DFT results

With HSE06, we obtain for the Ti_Hf defect in o-hafnia [Pca2₁] (charge +2, spin 1, about C1 symmetry, nucleus: Ti with 7 O at 1.91 to 2.25 Å, part of the defect, 2.25 Å from the atom with the most spin) (remark: a lower, rearranged state exists; the electron may be partly the host's own) a local spin population from Voronoi analysis of -0.058 electrons, a l = 0 projected spin population in the atom's PAW sphere of -0.003 electrons, a site-projected net spin of p character (PAW sphere) of -0.005 electrons and an integrated d spin density inside the atomic PAW sphere of -0.055 electrons.